Task: estimate the r2SCAN result for Hf6MoPd (I4/mmm).
Answer: mean imaginary dielectric constant ε₂ due to interband transitions at wavelengths of 800 to 2500 nm 44

Task: estimate the r2SCAN result for LaPd4Cu2 (I4/mmm).
Answer: mean imaginary dielectric constant ε₂ due to interband transitions at wavelengths of 800 to 2500 nm 36

Q: What does r2SCAN give for MgPd12Bi3 (P4/mmm, #123)?
A: The mean imaginary dielectric constant ε₂ due to interband transitions at wavelengths of 800 to 2500 nm is 46.

Q: What does r2SCAN give for ScTa2Ru (Immm, #71)?
A: The mean imaginary dielectric constant ε₂ due to interband transitions at wavelengths of 800 to 2500 nm is 29.

Q: What does r2SCAN give for W5Mo (Cmmm, #65)?
A: The mean imaginary dielectric constant ε₂ due to interband transitions at wavelengths of 800 to 2500 nm is 23.

Q: What does r2SCAN give for La2Pd5Cu2 (P4/mmm)?
A: The mean imaginary dielectric constant ε₂ due to interband transitions at wavelengths of 800 to 2500 nm is 28.

Task: estimate the r2SCAN result for ordered Hf0.5Ti0.5Si (P21/m, #11).
Answer: mean imaginary dielectric constant ε₂ due to interband transitions at wavelengths of 800 to 2500 nm 41

Task: estimate the r2SCAN result for Sc3PtIn2 (Cmmm, #65).
Answer: mean imaginary dielectric constant ε₂ due to interband transitions at wavelengths of 800 to 2500 nm 30

Task: estimate the r2SCAN result for Pd4CuBi (C2/m).
Answer: mean imaginary dielectric constant ε₂ due to interband transitions at wavelengths of 800 to 2500 nm 40

Q: What does r2SCAN give for Ni3RhB2 (C2/m, #12)?
A: The mean imaginary dielectric constant ε₂ due to interband transitions at wavelengths of 800 to 2500 nm is 36.

Task: estimate the r2SCAN result for Sc5RuGa4 (P4/mmm, #123).
Answer: mean imaginary dielectric constant ε₂ due to interband transitions at wavelengths of 800 to 2500 nm 25

Task: estimate the r2SCAN+rVV10 result for TiSnSe4 (P2/m).
Answer: mean imaginary dielectric constant ε₂ due to interband transitions at wavelengths of 800 to 2500 nm 9.2

Q: What does r2SCAN give for Ba2Pd3Cu (R-3m, #166)?
A: The mean imaginary dielectric constant ε₂ due to interband transitions at wavelengths of 800 to 2500 nm is 19.

Task: estimate the r2SCAN result for WPd12Al3 (P4/mmm).
Answer: mean imaginary dielectric constant ε₂ due to interband transitions at wavelengths of 800 to 2500 nm 46

Q: What does r2SCAN+rVV10 give for Sr2Au2SbAs (P-6m2, #187)?
A: The mean imaginary dielectric constant ε₂ due to interband transitions at wavelengths of 800 to 2500 nm is 7.1.

Task: estimate the r2SCAN result for Y2IrGa3 (P63/mmc).
Answer: mean imaginary dielectric constant ε₂ due to interband transitions at wavelengths of 800 to 2500 nm 24

Q: What does r2SCAN give for Cr2Ni9Rh (P4/mmm, #123)?
A: The mean imaginary dielectric constant ε₂ due to interband transitions at wavelengths of 800 to 2500 nm is 61.

Task: estimate the r2SCAN result for SrMnAgP (P4/nmm).
Answer: mean imaginary dielectric constant ε₂ due to interband transitions at wavelengths of 800 to 2500 nm 21

Q: What does r2SCAN+rVV10 give for YSb2 (Pnma)?
A: The mean imaginary dielectric constant ε₂ due to interband transitions at wavelengths of 800 to 2500 nm is 22.

Task: estimate the r2SCAN result for LaPtP (P-6m2, #187).
Answer: mean imaginary dielectric constant ε₂ due to interband transitions at wavelengths of 800 to 2500 nm 11

Task: estimate the r2SCAN result for Fe4Pt5Cu (P4/mmm).
Answer: mean imaginary dielectric constant ε₂ due to interband transitions at wavelengths of 800 to 2500 nm 23

Q: What does r2SCAN give for HfTi2AgN (P4/mmm, #123)?
A: The mean imaginary dielectric constant ε₂ due to interband transitions at wavelengths of 800 to 2500 nm is 26.

Task: estimate the r2SCAN result for La3Au2Sn2 (C2/m).
Answer: mean imaginary dielectric constant ε₂ due to interband transitions at wavelengths of 800 to 2500 nm 28

Task: estimate the r2SCAN result for ZrRhIn5 (P4/mmm, #123).
Answer: mean imaginary dielectric constant ε₂ due to interband transitions at wavelengths of 800 to 2500 nm 22